DFT results

Within r2SCAN+SOC, Hf at the Nb position (Hf_Nb) in niobium monosulfide [#156] (substitution level 1/18) is found to have a density of states N(E) averaged over approximately EF ± 0.4 eV of 0.575 states/eV per atom.

A neutral Ga vacancy (V_Ga) (11-fold site) in Ga4Ir2Sc [#166] (periodic cell with 49 atoms) was studied in BEEF-vdW, where its density of states N(E) averaged over approximately EF ± 0.4 eV equals 0.461 states/eV per atom.

SnGe5 [C2221] was studied in r²SCAN, where its density of states N(E) averaged over approximately EF ± 0.4 eV equals 0.035 states/eV per atom.

Within r²SCAN, Sn2Rh [#225] is found to have a density of states N(E) averaged over approximately EF ± 0.4 eV of 0.369 states/eV per atom.

Zn4CuSc5 [#123] was studied in r2SCAN+rVV10, where its density of states N(E) averaged over approximately EF ± 0.4 eV equals 0.732 states/eV per atom.

A neutral Ti vacancy (V_Ti) in Al4Ti2Sc [#139] (periodic cell with 28 atoms) was studied in r²SCAN, where its density of states N(E) averaged over approximately EF ± 0.4 eV equals 0.804 states/eV per atom.

Ni4YbP2 [#136] was studied in r2SCAN+rVV10, where its density of states N(E) averaged over approximately EF ± 0.4 eV equals 1.718 states/eV per atom.

Within r²SCAN, TiTa5Pt2 [P-4m2] is found to have a density of states N(E) averaged over approximately EF ± 0.4 eV of 0.778 states/eV per atom.

SnNi5 [#155] was studied in HSE06 (remark: doubtful: the cells may be in different spin or electronic states, so their differences needn't come from the stated change), where its density of states N(E) averaged over approximately EF ± 0.4 eV equals 0.424 states/eV per atom, its spin polarization ratio near the Fermi energy equals -36.05 % and its maximum site-projected spin moment equals 0.862 Bohr magnetons.

Within GGA-PBEsol, a neutral O vacancy (5-fold site) in Mg6AlO8 [Fm-3m] (60-atom cell) is found to have a density of states N(E) averaged over approximately EF ± 0.4 eV of 0.487 states/eV per atom.

Bi2SnAu3 [#69] was studied in r²SCAN, where its density of states N(E) averaged over approximately EF ± 0.4 eV equals 0.430 states/eV per atom, its shear modulus (VRH average) equals 16.16 GPa, its E_Hill equals 45.31 GPa, its Poisson's ratio from the Hill-averaged bulk and shear moduli equals 0.402, its aggregate compressional wave velocity VP equals 2.797 km s⁻¹ and its polycrystalline shear wave velocity equals 1.133 km s⁻¹.

A neutral vanadium-on-Cr antisite defect in AlCr4V [#216] (periodic cell with 24 atoms) was studied in GGA-PBEsol, where its density of states N(E) averaged over approximately EF ± 0.4 eV equals 0.644 states/eV per atom.

Au2Ca [#74] was studied in HSE06, where its density of states N(E) averaged over approximately EF ± 0.4 eV equals 0.276 states/eV per atom.

Within HSE06, Ir at the Au position (Ir_Au) in beta-AuTi3 (substitution level 1/8) is found to have a density of states N(E) averaged over approximately EF ± 0.4 eV of 0.730 states/eV per atom.

Within GGA-PBEsol, NbTi2Zr4N7 [#166] is found to have a density of states N(E) averaged over approximately EF ± 0.4 eV of 0.381 states/eV per atom.

V15PbAl8C8 [P3m1] was studied in HSE06, where its density of states N(E) averaged over approximately EF ± 0.4 eV equals 0.394 states/eV per atom.